Relaxed structures from a DFT study of these cases:
- an O vacancy with added NH near the interface of SiO2 on Si(001) (model 2)
- an O vacancy near the interface of SiO2 on Si(001) (model 2)

They can include metastable forms and reference structures, such as a clean host or a free molecule. Learned potentials proposed many of the starting structures, and made any amorphous part.

A periodic cell (H7NO83Si167, charge -1, net moment 1 μB), relaxed in HSE06:
258
Lattice="12.1738 0 0 0 12.1738 0 0.0833 -0.0539 29.9199" pbc="T T T"
H 12.097 8.161 0.072
Si 9.047 6.94 0.234
Si 7.028 10.741 0.552
Si 4.114 5.251 0.69
O 7.834 7.917 0.7
Si 0.938 0.4 0.836
O 8.605 5.563 0.953
Si 10.059 3.003 1.114
O 3.901 6.801 1.089
Si 11.146 7.744 1.114
H 3.531 1.225 1.172
Si 4.919 1.753 1.246
Si 0.017 4.093 1.242
O 2.051 11.425 1.169
Si 10.916 11.633 1.282
O 2.995 9.099 1.903
Si 7.313 8.844 1.965
Si 6.159 0.047 2.228
Si 1.136 2.332 2.308
Si 8.741 4.585 2.258
Si 4.748 3.756 2.385
Si 3.552 7.654 2.434
Si 9.932 1.142 2.5
Si 12.051 6.064 2.483
Si 10.998 9.646 2.486
Si 2.522 10.561 2.473
Si 5.595 8.007 3.528
Si 7.941 0.656 3.648
Si 6.746 4.268 3.552
Si 9.035 9.188 3.636
Si 4.364 11.494 3.626
Si 2.964 3.001 3.686
Si 1.8 6.675 3.709
Si 10.277 5.454 3.841
Si 0.643 10.216 3.84
Si 11.657 1.809 3.887
Si 6.141 6.126 4.904
Si 3.689 1.162 4.981
Si 7.32 2.472 4.999
Si 4.951 9.719 5.03
Si 8.503 10.992 5.03
Si 2.401 4.837 5.051
Si 9.643 7.349 5.054
Si 0.06 12.102 5.137
Si 10.981 3.65 5.169
Si 1.231 8.424 5.176
Si 4.302 5.476 6.306
Si 1.907 0.561 6.421
Si 5.501 1.823 6.353
Si 9.122 3.026 6.434
Si 7.865 6.701 6.412
Si 11.508 7.884 6.435
Si 3.115 9.09 6.403
Si 6.718 10.361 6.415
Si 10.349 11.535 6.411
Si 0.629 4.272 6.485
Si 6.112 0.011 7.746
Si 4.902 3.657 7.707
Si 3.694 7.268 7.74
Si 9.751 1.186 7.769
Si 1.264 2.402 7.765
Si 8.514 4.869 7.766
Si 12.152 6.088 7.816
Si 7.29 8.53 7.77
Si 10.95 9.723 7.784
Si 2.499 10.914 7.77
Si 7.935 0.578 9.123
Si 11.598 1.788 9.111
Si 3.092 3.033 9.097
Si 6.703 4.243 9.123
Si 1.846 6.716 9.108
Si 5.477 7.909 9.127
Si 9.118 9.12 9.124
Si 0.639 10.329 9.106
Si 4.31 11.555 9.117
Si 10.331 5.461 9.152
Si 2.47 4.873 10.425
Si 3.686 1.194 10.466
Si 7.31 2.391 10.469
Si 10.953 3.604 10.464
Si 6.119 6.095 10.468
Si 9.738 7.318 10.482
Si 1.247 8.534 10.498
Si 4.892 9.741 10.492
Si 8.538 10.937 10.501
Si 0.042 12.14 10.484
Si 0.637 4.25 11.748
Si 1.881 0.56 11.844
Si 5.498 1.764 11.841
Si 9.126 2.982 11.831
Si 4.29 5.477 11.796
Si 7.927 6.725 11.846
Si 11.557 7.953 11.83
Si 10.388 11.531 11.843
Si 3.068 9.169 11.866
Si 6.713 10.332 11.86
Si 1.257 2.433 13.095
Si 4.905 3.631 13.123
Si 8.495 4.846 13.119
Si 12.149 6.072 13.069
Si 3.728 7.32 13.146
Si 9.729 1.147 13.202
Si 7.384 8.563 13.247
Si 6.051 12.107 13.25
Si 11.008 9.757 13.282
Si 2.459 10.948 13.322
Si 1.808 6.743 14.342
Si 11.619 1.823 14.429
Si 3.087 3.013 14.445
Si 10.33 5.424 14.42
Si 6.704 4.223 14.501
Si 7.886 0.503 14.573
Si 5.558 7.909 14.554
Si 9.189 9.202 14.677
Si 0.625 10.382 14.729
Si 4.288 11.487 14.74
Si 2.426 4.92 15.618
Si 7.406 2.417 15.817
Si 10.935 3.601 15.763
Si 9.856 7.246 15.759
Si 3.665 1.279 15.929
Si 6.063 6.03 15.868
Si 1.308 8.423 15.922
Si 12.154 0.165 15.986
Si 4.935 9.568 16.119
Si 8.535 11 16.145
Si 0.565 4.473 16.937
O 7.325 6.357 16.903
Si 3.995 5.983 16.981
Si 11.742 7.379 17.091
Si 10.108 0.343 17.199
Si 5.555 2.006 17.152
Si 9.304 2.707 17.216
Si 1.79 0.932 17.311
Si 3.272 8.254 17.261
H 7.646 5.642 17.471
Si 6.798 10 17.544
O 0.091 5.915 17.585
O 5.267 3.375 17.985
O 5.96 0.885 18.243
H 2.165 11.979 18.201
Si 1.441 3.009 18.503
O 11.427 8.172 18.463
N 9.06 3.565 18.594
Si 4.225 4.407 18.668
O 3.011 8.529 18.866
Si 6.03 11.653 19.016
O 2.876 3.587 19.051
O 9.931 10.188 19.145
O 8.895 7.852 19.329
Si 7.349 8.422 19.332
Si 10.497 11.692 19.346
Si 10.291 8.664 19.476
O 6.289 7.198 19.565
O 4.546 11.37 19.626
O 0.456 2.925 19.781
O 12.063 11.713 19.83
O 4.893 4.983 20.021
Si 8.893 3.303 20.202
O 7.064 11.776 20.253
Si 2.94 8.332 20.472
H 7.223 9.267 20.542
O 9.648 0.123 20.582
O 7.893 2.062 20.595
Si 5.387 6.386 20.649
O 2.323 0.032 20.792
O 1.446 7.907 20.916
O 10.984 8.642 20.927
Si 8.141 0.54 21.013
O 10.292 2.939 21
O 4.061 7.271 20.979
Si 3.648 11.276 20.957
O 8.254 4.556 21.066
Si 11.863 2.773 21.187
O 3.231 9.741 21.188
Si 0.74 12.131 21.152
Si 12.2 7.907 21.69
O 0.161 1.331 21.758
O 11.727 6.374 21.806
O 6.256 5.993 21.964
O 4.529 11.714 22.232
O 0.155 3.858 22.286
Si 7.315 4.806 22.341
O 0.626 11.006 22.283
H 7.999 0.321 22.457
O 6.542 3.442 22.788
Si 11.994 5.277 22.942
O 0.111 8.643 23.142
Si 12.216 10.212 23.537
O 8.178 5.237 23.661
Si 4.595 -0.001 23.767
O 4.962 1.561 23.767
O 1.111 5.784 23.756
O 10.706 10.74 23.805
O 10.773 5.287 23.986
Si 6.088 2.648 24.112
O 3.152 11.907 24.445
Si 9.399 4.795 24.627
O 5.713 11.379 24.61
O 9.53 3.184 24.764
O 0.967 10.482 24.848
O 8.204 10.614 24.796
O 7.308 1.872 24.861
O 5.571 6.346 24.98
O 6.311 8.866 24.971
Si 9.719 11.094 25.031
O 5.433 3.725 25.115
O 3.2 5.217 25.058
O 9.636 0.534 25.231
Si 1.616 5.402 25.218
Si 6.718 10.38 25.352
Si 8.816 1.917 25.453
Si 4.711 5.09 25.521
Si 2.372 10.971 25.49
O 0.945 3.98 25.655
Si 6.028 7.59 25.898
O 3.29 9.704 25.905
O 9.214 5.466 26.1
O 1.249 6.621 26.225
O 10.308 10.196 26.241
O 2.882 2.426 26.58
O 7.36 7.23 26.737
Si 1.36 2.909 26.8
O 0.427 1.562 26.865
O 4.843 7.909 26.948
O 2.113 11.749 26.879
O 8.769 2.209 27.042
O 6.647 10.542 26.983
O 4.717 5.152 27.139
H 3.61 2.655 27.163
Si 8.269 6.018 27.288
Si 3.717 8.996 27.301
O 12.01 8.511 27.523
Si 1.077 7.434 27.611
Si 11.117 9.88 27.588
Si 0.889 0.227 27.692
O 7.294 4.805 27.768
O 2.415 8.292 27.948
O 11.992 11.211 27.886
O 5.419 2.91 28.104
O 1.163 3.694 28.182
Si 5.762 4.5 28.164
O 5.489 0.285 28.293
O 4.409 10.047 28.335
Si 5.822 10.861 28.366
O 9.284 0.154 28.538
O 9.123 6.587 28.547
Si 8.868 1.716 28.557
O 0.91 6.283 28.757
O 9.994 9.788 28.776
Si 5.852 1.666 29.06
O 1.277 0.724 29.187
O 7.444 1.808 29.308
Si 1.306 4.797 29.328
O 9.856 2.65 29.428
O 5.484 5.114 29.622
Si 9.392 11.089 29.61
O 2.867 4.746 29.805

A periodic cell (H7NO83Si167, charge -2), relaxed in HSE06:
258
Lattice="12.1738 0 0 0 12.1738 0 0.0833 -0.0539 29.9199" pbc="T T T"
H 12.092 8.166 0.071
Si 9.047 6.938 0.227
Si 7.027 10.739 0.553
Si 4.113 5.247 0.688
O 7.834 7.915 0.692
Si 0.936 0.4 0.835
O 8.605 5.56 0.945
Si 10.057 3.002 1.111
O 3.893 6.797 1.083
Si 11.144 7.744 1.113
H 3.529 1.222 1.165
Si 4.916 1.75 1.246
Si 0.016 4.092 1.245
O 2.048 11.422 1.165
Si 10.914 11.631 1.281
O 2.993 9.098 1.897
Si 7.313 8.839 1.962
Si 6.157 0.044 2.228
Si 1.135 2.33 2.308
Si 8.74 4.585 2.254
Si 4.746 3.753 2.383
Si 3.549 7.652 2.431
Si 9.929 1.142 2.497
Si 12.05 6.065 2.483
Si 10.995 9.645 2.486
Si 2.519 10.558 2.47
Si 6.745 4.266 3.55
Si 5.593 8.004 3.524
Si 7.939 0.653 3.649
Si 9.032 9.185 3.636
Si 4.361 11.491 3.625
Si 2.963 3 3.686
Si 1.8 6.676 3.71
Si 10.275 5.455 3.839
Si 0.642 10.215 3.84
Si 11.654 1.808 3.887
Si 6.14 6.124 4.902
Si 3.688 1.161 4.98
Si 7.317 2.47 4.999
Si 4.948 9.715 5.029
Si 8.501 10.989 5.033
Si 2.399 4.837 5.051
Si 9.642 7.347 5.056
Si 0.057 12.101 5.138
Si 10.979 3.651 5.169
Si 1.231 8.425 5.179
Si 4.301 5.474 6.306
Si 1.906 0.561 6.421
Si 5.497 1.822 6.355
Si 9.119 3.026 6.433
Si 7.862 6.698 6.412
Si 11.508 7.882 6.438
Si 3.114 9.091 6.409
Si 6.713 10.357 6.414
Si 10.348 11.531 6.415
Si 0.629 4.273 6.486
Si 6.104 0.006 7.746
Si 4.9 3.656 7.712
Si 3.695 7.266 7.742
Si 9.746 1.186 7.766
Si 1.268 2.404 7.765
Si 8.508 4.867 7.768
Si 12.153 6.086 7.821
Si 7.286 8.526 7.77
Si 10.954 9.719 7.79
Si 2.5 10.919 7.776
Si 7.927 0.579 9.116
Si 11.599 1.786 9.101
Si 3.091 3.034 9.107
Si 6.698 4.245 9.13
Si 1.851 6.71 9.113
Si 5.476 7.906 9.133
Si 9.115 9.117 9.121
Si 0.647 10.321 9.116
Si 4.306 11.56 9.13
Si 10.326 5.459 9.152
Si 2.474 4.873 10.441
Si 3.69 1.203 10.487
Si 7.296 2.385 10.47
Si 10.949 3.596 10.456
Si 6.113 6.095 10.481
Si 9.727 7.316 10.482
Si 1.268 8.524 10.51
Si 4.885 9.738 10.497
Si 8.527 10.937 10.489
Si 0.041 12.142 10.478
Si 0.629 4.242 11.745
Si 1.878 0.553 11.847
Si 9.12 2.97 11.815
Si 4.292 5.479 11.824
Si 11.559 7.948 11.812
Si 10.379 11.535 11.823
Si 5.495 1.789 11.878
Si 7.92 6.733 11.857
Si 3.092 9.136 11.902
Si 6.706 10.338 11.852
Si 1.257 2.428 13.096
Si 8.493 4.827 13.098
Si 12.153 6.072 13.058
Si 9.713 1.137 13.197
Si 4.928 3.665 13.182
Si 3.772 7.3 13.22
Si 7.354 8.581 13.249
Si 11.024 9.769 13.244
Si 2.462 10.933 13.319
Si 6.044 12.107 13.254
Si 1.801 6.725 14.341
Si 11.609 1.808 14.414
Si 10.331 5.412 14.386
Si 3.072 3.03 14.457
Si 7.87 0.51 14.587
Si 6.74 4.281 14.557
Si 9.203 9.219 14.606
Si 5.623 7.834 14.657
Si 0.624 10.364 14.714
Si 4.28 11.47 14.739
Si 10.893 3.574 15.739
Si 2.399 4.924 15.651
Si 9.575 7.189 15.714
Si 7.394 2.432 15.831
Si 3.65 1.268 15.913
Si 1.19 8.372 15.912
Si 12.157 0.148 15.963
Si 6.526 6.083 16.079
Si 4.874 9.534 16.114
Si 8.523 10.969 16.114
O 8.069 6.843 16.245
Si 0.501 4.458 16.915
Si 4.065 5.985 16.877
Si 5.527 2.007 17.145
Si 11.543 7.327 17.056
Si 10.109 0.295 17.161
Si 9.307 2.637 17.226
Si 3.189 8.18 17.239
Si 1.775 0.945 17.302
H 6.715 5.449 17.416
O 12.122 5.881 17.541
Si 6.762 9.985 17.516
O 5.162 3.323 18.01
O 5.976 0.879 18.218
H 2.144 11.995 18.199
Si 1.387 3.028 18.499
O 11.335 8.122 18.454
Si 4.163 4.444 18.615
N 9.184 3.365 18.678
O 2.973 8.502 18.851
O 2.796 3.655 19.047
Si 6.04 11.65 18.989
O 9.932 10.193 19.166
Si 7.294 8.443 19.335
Si 10.511 11.697 19.324
O 8.839 7.883 19.39
O 6.25 7.201 19.524
Si 10.253 8.663 19.494
O 4.562 11.382 19.624
O 0.408 2.893 19.785
O 12.075 11.722 19.826
O 4.847 4.987 19.988
O 7.089 11.767 20.217
Si 8.924 3.237 20.275
Si 2.928 8.321 20.453
H 7.113 9.278 20.546
O 9.671 0.146 20.559
Si 5.362 6.376 20.609
O 7.896 2.04 20.743
O 2.336 0.03 20.8
O 1.438 7.906 20.929
O 10.976 8.635 20.932
Si 3.657 11.268 20.944
Si 8.158 0.491 21.027
O 4.051 7.271 20.978
O 8.256 4.535 21.055
Si 0.751 12.128 21.15
Si 11.876 2.762 21.223
O 10.297 2.943 21.152
O 3.228 9.736 21.161
Si 12.191 7.9 21.69
O 0.189 1.32 21.79
O 11.723 6.365 21.807
O 6.251 5.989 21.921
O 4.535 11.687 22.233
O 0.224 3.858 22.294
Si 7.307 4.81 22.314
O 0.628 10.988 22.272
H 8.028 0.166 22.454
O 6.518 3.464 22.794
Si 12.007 5.268 22.937
O 0.095 8.634 23.148
Si 12.213 10.206 23.527
O 8.175 5.244 23.639
Si 4.596 -0.009 23.758
O 4.956 1.555 23.755
O 1.103 5.804 23.768
O 10.706 10.745 23.802
O 10.778 5.26 23.975
Si 6.075 2.649 24.102
O 3.152 11.905 24.443
Si 9.39 4.795 24.605
O 5.711 11.381 24.616
O 9.512 3.184 24.762
O 0.964 10.479 24.841
O 8.204 10.603 24.797
O 7.294 1.87 24.854
O 5.574 6.338 24.981
O 6.304 8.864 24.97
Si 9.717 11.094 25.025
O 5.414 3.711 25.123
O 3.197 5.225 25.065
O 9.623 0.533 25.229
Si 1.612 5.408 25.222
Si 8.801 1.916 25.447
Si 6.716 10.377 25.35
Si 4.708 5.085 25.521
Si 2.367 10.969 25.482
O 0.948 3.982 25.655
Si 6.024 7.587 25.895
O 3.284 9.703 25.903
O 9.206 5.473 26.08
O 1.248 6.62 26.238
O 10.309 10.199 26.238
O 2.876 2.419 26.601
O 7.355 7.233 26.739
Si 1.355 2.912 26.804
O 0.423 1.564 26.865
O 4.836 7.906 26.944
O 2.107 11.748 26.872
O 8.756 2.205 27.038
O 6.649 10.537 26.982
O 4.716 5.152 27.14
H 3.609 2.672 27.166
Si 8.269 6.018 27.277
Si 3.715 8.997 27.299
O 12.009 8.514 27.527
Si 1.076 7.437 27.619
Si 11.114 9.883 27.586
Si 0.888 0.228 27.689
O 7.295 4.806 27.761
O 11.989 11.213 27.885
O 2.414 8.297 27.953
O 5.422 2.91 28.104
O 1.146 3.702 28.181
Si 5.764 4.5 28.162
O 5.493 0.284 28.29
O 4.411 10.047 28.33
Si 5.826 10.86 28.365
O 9.282 0.155 28.536
O 9.124 6.584 28.538
Si 8.864 1.717 28.553
O 0.911 6.288 28.768
O 9.989 9.79 28.772
Si 5.851 1.665 29.061
O 1.277 0.723 29.184
O 7.443 1.809 29.31
Si 1.304 4.798 29.333
O 9.855 2.651 29.421
O 5.486 5.114 29.621
Si 9.39 11.09 29.61
O 2.87 4.739 29.795

A periodic cell (H7NO83Si167, charge -2), relaxed in HSE06:
258
Lattice="12.1738 0 0 0 12.1738 0 0.0833 -0.0539 29.9199" pbc="T T T"
H 12.1 8.166 0.071
Si 9.054 6.939 0.227
Si 7.032 10.739 0.551
Si 4.121 5.25 0.69
O 7.84 7.914 0.693
Si 0.943 0.399 0.832
O 8.613 5.559 0.942
Si 10.064 3.002 1.113
O 3.904 6.8 1.084
Si 11.15 7.745 1.113
H 3.533 1.226 1.166
Si 4.92 1.752 1.245
Si 0.022 4.092 1.245
O 2.055 11.423 1.163
Si 10.921 11.631 1.279
O 3 9.1 1.896
Si 7.319 8.841 1.961
Si 6.162 0.046 2.225
Si 1.142 2.33 2.306
Si 8.746 4.586 2.254
Si 4.753 3.755 2.384
Si 3.556 7.655 2.431
Si 9.937 1.141 2.496
Si 12.056 6.066 2.482
Si 11.001 9.646 2.485
Si 2.526 10.56 2.47
Si 6.752 4.27 3.549
Si 5.599 8.008 3.524
Si 7.944 0.656 3.644
Si 9.038 9.188 3.633
Si 4.367 11.495 3.623
Si 2.969 3.002 3.684
Si 1.806 6.678 3.708
Si 10.28 5.456 3.838
Si 0.648 10.217 3.838
Si 11.661 1.809 3.885
Si 6.146 6.128 4.901
Si 3.694 1.164 4.978
Si 7.326 2.474 4.995
Si 2.406 4.84 5.049
Si 4.955 9.721 5.028
Si 8.506 10.994 5.028
Si 9.647 7.35 5.053
Si 0.064 12.103 5.136
Si 10.985 3.651 5.166
Si 1.236 8.427 5.176
Si 5.506 1.825 6.349
Si 4.308 5.479 6.303
Si 1.912 0.564 6.419
Si 9.126 3.029 6.432
Si 7.869 6.703 6.411
Si 11.512 7.886 6.434
Si 3.119 9.094 6.403
Si 6.721 10.364 6.413
Si 10.35 11.538 6.409
Si 0.633 4.276 6.482
Si 6.116 0.015 7.746
Si 4.91 3.659 7.704
Si 3.7 7.272 7.738
Si 9.753 1.19 7.768
Si 1.269 2.407 7.762
Si 8.517 4.872 7.765
Si 12.155 6.09 7.815
Si 7.294 8.533 7.769
Si 10.95 9.726 7.781
Si 2.505 10.92 7.771
Si 7.938 0.584 9.124
Si 11.602 1.796 9.107
Si 3.099 3.036 9.091
Si 6.706 4.247 9.124
Si 1.852 6.718 9.105
Si 5.483 7.913 9.127
Si 9.119 9.123 9.125
Si 0.64 10.335 9.099
Si 4.316 11.56 9.12
Si 10.332 5.466 9.152
Si 2.478 4.873 10.421
Si 3.692 1.203 10.469
Si 7.315 2.397 10.474
Si 10.954 3.609 10.463
Si 6.124 6.099 10.47
Si 9.736 7.322 10.484
Si 1.246 8.539 10.487
Si 4.9 9.746 10.494
Si 8.539 10.942 10.501
Si 0.041 12.147 10.477
Si 0.643 4.259 11.738
Si 1.881 0.564 11.836
Si 9.127 2.997 11.838
Si 4.295 5.482 11.797
Si 11.561 7.959 11.822
Si 10.391 11.538 11.839
Si 5.502 1.775 11.851
Si 7.927 6.728 11.854
Si 3.066 9.172 11.853
Si 6.722 10.331 11.869
Si 1.257 2.438 13.083
Si 4.927 3.649 13.139
Si 8.52 4.862 13.139
Si 12.143 6.072 13.057
Si 3.721 7.329 13.138
Si 9.729 1.155 13.2
Si 7.402 8.567 13.262
Si 11.002 9.763 13.271
Si 2.463 10.949 13.309
Si 6.059 12.114 13.254
Si 1.797 6.754 14.33
Si 11.618 1.838 14.425
Si 3.087 3.021 14.431
Si 10.34 5.492 14.441
Si 6.725 4.254 14.531
Si 5.551 7.909 14.538
Si 7.89 0.513 14.585
Si 9.239 9.132 14.686
Si 0.631 10.378 14.709
Si 4.287 11.483 14.735
Si 2.367 4.907 15.598
Si 10.897 3.613 15.746
Si 7.406 2.429 15.842
Si 3.656 1.282 15.911
Si 5.982 6.038 15.896
Si 9.662 7.166 15.887
Si 1.268 8.419 15.923
Si 12.165 0.162 15.96
Si 4.921 9.556 16.113
Si 8.55 10.962 16.104
Si 0.514 4.477 16.931
H 7.922 6.454 16.939
Si 3.912 5.972 16.958
Si 11.653 7.373 17.035
Si 5.534 2.011 17.144
Si 10.117 0.302 17.159
Si 9.325 2.655 17.232
O 6.972 6.298 17.173
Si 3.237 8.252 17.25
Si 1.782 0.954 17.3
Si 6.802 9.991 17.521
O 0.066 5.93 17.558
O 5.206 3.36 17.984
O 5.931 0.889 18.24
H 2.164 12.007 18.195
O 11.405 8.169 18.437
Si 1.41 3.031 18.505
N 9.188 3.373 18.687
Si 4.194 4.422 18.657
O 3.012 8.512 18.869
Si 6.038 11.649 18.988
O 2.834 3.623 19.072
O 9.926 10.182 19.157
O 8.869 7.847 19.338
Si 7.339 8.453 19.345
Si 10.51 11.683 19.316
Si 10.274 8.647 19.455
O 4.565 11.343 19.623
O 6.236 7.298 19.662
O 0.422 2.91 19.786
O 12.075 11.707 19.819
O 4.89 5.001 19.997
O 7.079 11.786 20.219
Si 8.93 3.246 20.283
O 9.671 0.14 20.548
Si 2.927 8.315 20.471
H 7.274 9.341 20.528
O 7.908 2.044 20.75
Si 5.359 6.392 20.667
O 2.338 0.007 20.788
O 1.423 7.92 20.91
O 10.959 8.611 20.915
Si 3.663 11.251 20.947
Si 8.163 0.494 21.026
O 4.004 7.228 21.017
O 8.255 4.538 21.07
Si 0.753 12.115 21.14
Si 11.887 2.762 21.221
O 10.308 2.951 21.153
O 3.244 9.72 21.192
Si 12.179 7.893 21.676
O 0.198 1.314 21.771
O 11.734 6.351 21.802
O 6.234 5.969 21.975
O 4.54 11.698 22.228
O 0.238 3.848 22.302
Si 7.309 4.797 22.335
O 0.627 10.984 22.27
H 8.038 0.163 22.452
O 6.531 3.442 22.805
Si 12.016 5.261 22.938
O 0.082 8.627 23.135
Si 12.211 10.197 23.521
O 8.178 5.231 23.658
Si 4.596 -0.014 23.759
O 4.955 1.55 23.773
O 1.11 5.801 23.771
O 10.708 10.742 23.802
O 10.785 5.251 23.974
Si 6.082 2.638 24.116
O 3.152 11.89 24.436
Si 9.402 4.785 24.613
O 5.712 11.372 24.613
O 9.522 3.174 24.768
O 0.967 10.46 24.835
O 8.207 10.602 24.797
O 7.3 1.858 24.867
O 5.576 6.337 24.985
O 6.31 8.86 24.97
Si 9.721 11.087 25.027
O 5.426 3.708 25.131
O 3.203 5.214 25.067
O 9.631 0.526 25.239
Si 1.619 5.405 25.224
Si 6.719 10.373 25.349
Si 8.809 1.908 25.455
Si 4.715 5.082 25.525
Si 2.367 10.956 25.477
O 0.952 3.98 25.661
Si 6.032 7.584 25.898
O 3.288 9.694 25.904
O 9.223 5.464 26.089
O 1.259 6.619 26.239
O 10.312 10.188 26.237
O 2.88 2.408 26.599
O 7.367 7.228 26.734
Si 1.361 2.907 26.805
O 0.427 1.562 26.865
O 2.105 11.739 26.864
O 8.763 2.204 27.044
O 4.849 7.906 26.951
O 6.652 10.536 26.981
O 4.721 5.15 27.144
H 3.616 2.673 27.155
Si 8.28 6.015 27.278
Si 3.722 8.993 27.302
O 12.017 8.511 27.528
Si 1.084 7.434 27.621
Si 11.118 9.878 27.586
Si 0.891 0.224 27.686
O 7.302 4.806 27.764
O 11.99 11.211 27.883
O 2.422 8.293 27.957
O 5.431 2.909 28.104
O 1.161 3.696 28.185
Si 5.772 4.5 28.164
O 5.499 0.284 28.29
O 4.414 10.049 28.331
Si 5.83 10.86 28.364
O 9.287 0.152 28.538
O 9.132 6.586 28.539
Si 8.871 1.714 28.558
O 0.916 6.284 28.767
O 9.994 9.786 28.773
Si 5.858 1.664 29.062
O 1.284 0.718 29.18
O 7.45 1.805 29.315
Si 1.311 4.795 29.334
O 9.862 2.649 29.424
O 5.494 5.114 29.623
Si 9.396 11.087 29.61
O 2.876 4.743 29.799
